DFT results

a-InGaZnO4 (cooling rate 270 K/ps), O atom (bonded to 2 Ga and 1 Zn; 3.57 Å from the defect) at an O vacancy (charge 0; the missing O was bonded to 1 Ga and 2 Zn; nearest metals Ga at 1.5 Å, Zn at 1.7 Å, Zn at 1.9 Å, Ga at 2.7 Å and Ga at 2.7 Å) by DFT (r2SCAN) (remark: not checked against measurements; a learned potential made the glass; includes a lasting rearrangement of the glass; with the core hole its sign may differ) → initial-state O 1s core-level binding energy shift relative to the O average in the defect-free film 0.00 eV, defect-induced initial-state shift in the O 1s binding energy of the same atom 0.01 eV